Crystal & Space group & Theory & Result \\
\hline
Ru$_{7}$Zr$_{4}$P$_{6}$ & Im$\bar{3}$m & DFT-r2SCAN & Bader partial charge averaged over Zr sites 1.80 e; Bader partial charge averaged over Ru sites -0.37 e; Bader partial charge averaged over P sites -0.77 e \\
Ga$_{3}$Au$_{4}$Ca$_{2}$Sb & P$\bar{4}$m2 & DFT-r2SCAN & Bader partial charge averaged over Ca sites 1.48 e; Bader partial charge averaged over Au sites -1.02 e; Bader partial charge averaged over Ga sites 0.36 e; Bader partial charge averaged over Sb sites 0.06 e \\
GaY$_{2}$Se & Cmcm & DFT-r2SCAN & Bader partial charge averaged over Y sites 1.61 e; Bader partial charge averaged over Ga sites -1.61 e; Bader partial charge averaged over Se sites -1.61 e \\
IrAc$_{2}$Cs$_{2}$O$_{7}$ & R$\bar{3}$c & DFT-r2SCAN & Bader partial charge averaged over Cs sites 0.83 e; Bader partial charge averaged over Ac sites 2.28 e; Bader partial charge averaged over Ir sites 2.21 e; Bader partial charge averaged over O sites -1.20 e \\
Ga$_{3}$ZrSc$_{2}$ & Cmmm & DFT-r2SCAN & Bader partial charge averaged over Sc sites 1.35 e; Bader partial charge averaged over Zr sites 1.02 e; Bader partial charge averaged over Ga sites -1.24 e \\
Pt$_{4}$Fe$_{5}$ & I4/mmm & DFT-r2SCAN & Bader partial charge averaged over Fe sites 0.61 e; Bader partial charge averaged over Pt sites -0.77 e \\
BiAu$_{10}$La & Pmmm & DFT-r2SCAN & Bader partial charge averaged over La sites 1.83 e; Bader partial charge averaged over Au sites -0.24 e; Bader partial charge averaged over Bi sites 0.59 e \\
Cu2InSn & Pmm2 & DFT-r2SCAN & Bader partial charge averaged over Cu sites -0.20 e; Bader partial charge averaged over In sites 0.25 e; Bader partial charge averaged over Sn sites 0.14 e \\
Sn$_{3}$GaMg$_{4}$Sr$_{2}$ & P$\bar{4}$m2 & DFT-r2SCAN & Bader partial charge averaged over Sr sites 1.38 e; Bader partial charge averaged over Mg sites 1.44 e; Bader partial charge averaged over Ga sites -1.32 e; Bader partial charge averaged over Sn sites -2.41 e \\
K$_{3}$PuO$_{4}$(OH)$_{2}$·2H$_{2}$O & P2$_{1}$/c & r2SCAN+U & Bader partial charge averaged over K sites 0.88 e; Bader partial charge averaged over Pu sites 2.78 e; Bader partial charge averaged over O sites -1.13 e; Bader partial charge averaged over H sites 0.60 e \\
spinel zinc iron oxide & Fd$\bar{3}$m & r2SCAN+U & Bader partial charge averaged over Zn sites 1.35 e; Bader partial charge averaged over Fe sites 1.92 e; Bader partial charge averaged over O sites -1.30 e \\
Ce$_{3}$Cs$_{2}$S$_{6}$ & C2/m & r2SCAN+rVV10 & Bader partial charge averaged over Cs sites 0.82 e; Bader partial charge averaged over Ce sites 1.94 e; Bader partial charge averaged over S sites -1.24 e \\
Fe$_{14}$O$_{15}$ & P$\bar{1}$ & r2SCAN+U & Bader partial charge averaged over Fe sites 1.49 e; Bader partial charge averaged over O sites -1.39 e \\
SrCu2GaSe4 & I-42m & DFT-r2SCAN & Bader partial charge averaged over Sr sites 1.53 e; Bader partial charge averaged over Cu sites 0.49 e; Bader partial charge averaged over Ga sites 1.07 e; Bader partial charge averaged over Se sites -0.90 e \\
apatite-type strontium chlorovanadate & - & DFT-r2SCAN & Bader partial charge averaged over Sr sites 1.67 e; Bader partial charge averaged over V sites 2.23 e; Bader partial charge averaged over O sites -1.18 e; Bader partial charge averaged over Cl sites -0.83 e \\
PdMgLaGe$_{2}$ & I$\bar{4}$m2 & DFT-r2SCAN & Bader partial charge averaged over La sites 1.50 e; Bader partial charge averaged over Mg sites 1.58 e; Bader partial charge averaged over Pd sites -0.90 e; Bader partial charge averaged over Ge sites -1.08 e \\
Na$_{3}$YB$_{2}$O$_{6}$ & P2$_{1}$/c & DFT-r2SCAN & Bader partial charge averaged over Na sites 0.88 e; Bader partial charge averaged over Y sites 2.26 e; Bader partial charge averaged over B sites 2.39 e; Bader partial charge averaged over O sites -1.62 e \\
wurtzite aluminium arsenide & - & DFT-r2SCAN & Bader partial charge averaged over Al sites 2.08 e; Bader partial charge averaged over As sites -2.08 e \\
HgCuAg$_{2}$F$_{6}$ & P2$_{1}$/c & r2SCAN+U & Bader partial charge averaged over Ag sites 0.80 e; Bader partial charge averaged over Cu sites 1.43 e; Bader partial charge averaged over Hg sites 1.29 e; Bader partial charge averaged over F sites -0.72 e \\
Pd$_{6}$Ni$_{3}$Fe & P2$_{1}$/m & DFT-r2SCAN & Bader partial charge averaged over Fe sites 0.77 e; Bader partial charge averaged over Ni sites 0.29 e; Bader partial charge averaged over Pd sites -0.28 e \\
NiCr$_{3}$O$_{6}$H$_{6}$Cl$_{2}$ & R$\bar{3}$m & r2SCAN+U & Bader partial charge averaged over Ni sites 1.33 e; Bader partial charge averaged over Cr sites 1.48 e; Bader partial charge averaged over O sites -1.30 e; Bader partial charge averaged over H sites 0.60 e; Bader partial charge averaged over Cl sites -0.78 e \\
Ti2NbN3 & Immm & DFT-r2SCAN & Bader partial charge averaged over Ti sites 1.82 e; Bader partial charge averaged over Nb sites 1.86 e; Bader partial charge averaged over N sites -1.83 e \\
PdAgF$_{6}$ & Cc & DFT-r2SCAN & Bader partial charge averaged over Ag sites 1.36 e; Bader partial charge averaged over Pd sites 1.90 e; Bader partial charge averaged over F sites -0.54 e \\
MnNa$_{3}$Cl$_{6}$ & P2$_{1}$/c & r2SCAN+U & Bader partial charge averaged over Na sites 0.89 e; Bader partial charge averaged over Mn sites 1.63 e; Bader partial charge averaged over Cl sites -0.72 e \\
MnGeF$_{6}$ & Fm$\bar{3}$m & r2SCAN+U & Bader partial charge averaged over Mn sites 1.73 e; Bader partial charge averaged over Ge sites 2.84 e; Bader partial charge averaged over F sites -0.76 e \\
YbMn$_{4}$Cm$_{3}$O$_{12}$ & Pm & r2SCAN+U & Bader partial charge averaged over Yb sites 2.09 e; Bader partial charge averaged over Mn sites 1.80 e; Bader partial charge averaged over Cm sites 2.12 e; Bader partial charge averaged over O sites -1.31 e \\
Ni$_{5}$Fe$_{2}$V & Fmm2 & DFT-r2SCAN & Bader partial charge averaged over V sites 1.06 e; Bader partial charge averaged over Fe sites 0.32 e; Bader partial charge averaged over Ni sites -0.34 e \\
AmCl$_{5}$ & P$\bar{1}$ & r2SCAN+rVV10 & Bader partial charge averaged over Am sites 2.03 e; Bader partial charge averaged over Cl sites -0.41 e \\
Ag$_{2}$Pd$_{3}$Sb$_{2}$ & R$\bar{3}$m & DFT-r2SCAN & Bader partial charge averaged over Pd sites -0.32 e; Bader partial charge averaged over Ag sites 0.08 e; Bader partial charge averaged over Sb sites 0.40 e \\
SnPt$_{5}$ & C2/m & DFT-r2SCAN & Bader partial charge averaged over Pt sites -0.25 e; Bader partial charge averaged over Sn sites 1.26 e \\
CHCl$_{3}$ (trichloromethane) & Pnma & r2SCAN+rVV10 & Bader partial charge averaged over C sites 0.37 e; Bader partial charge averaged over H sites 0.17 e; Bader partial charge averaged over Cl sites -0.18 e \\
TlPuO(AsO4) & C2/c & r2SCAN+U & Bader partial charge averaged over Tl sites 0.80 e; Bader partial charge averaged over Pu sites 2.54 e; Bader partial charge averaged over As sites 2.84 e; Bader partial charge averaged over O sites -1.24 e \\